First-principles data

Task: estimate the r²SCAN result for Al3PAs2 [P3m1] (+0.8% biaxial strain in the (0001) plane).
Answer: E(ε) − E(0) 1.585 meV per atom and half-trace of the in-plane stress tensor (compression negative) 1.428 GPa

Q: What does LDA give for tellurantimony (Sb2Te3) (uniaxial strain ∥ [1-100]: +1.6%)?
A: The E(ε) − E(0) is 1.365 meV per atom and the tension-positive uniaxial stress is 0.879 GPa.

Task: estimate the r²SCAN+rVV10 result for InGa6P7 [R3m] (under biaxial strain of +2% in the (0001) plane, other dimensions fixed).
Answer: E(ε) − E(0) 10.61 meV per atom and half-trace of the in-plane stress tensor (compression negative) 3.900 GPa

Task: estimate the r²SCAN result for wurtzite ZnTe [P63mc] (+3% biaxial strain in the (11-20) plane, other dimensions held).
Answer: E(ε) − E(0) 17.75 meV per atom and half-trace of the in-plane stress tensor (compression negative) 3.105 GPa

Q: What does CHGNet 0.3.0+D3(BJ) (machine-learned potential) give for Sr2PbO4-type Cd2SnO4 ([001], [010] shear strain component = +1.2%)?
A: The E(ε) − E(0) is 0.253 meV per atom and the shear component of the stress tensor is 0.506 GPa.

Task: estimate the PBEsol result for ordered Sc0.5Al0.5N [P3m1] (under biaxial strain of -2.4% in the (0001) plane, other dimensions fixed).
Answer: E(ε) − E(0) 18.41 meV per atom and half-trace of the in-plane stress tensor (compression negative) -10.27 GPa

Task: estimate the PET-OMat-S (machine-learned potential) result for zinc-blende ZnSe ([110], [001] shear strain component = +2.25%).
Answer: E(ε) − E(0) 1.452 meV per atom and shear component of the stress tensor 0.863 GPa

Q: What does PBEsol give for Bi2O2Se [I4/mmm] ([001], [110] shear strain component = +3%)?
A: The E(ε) − E(0) is 0.995 meV per atom and the shear component of the stress tensor is 0.600 GPa.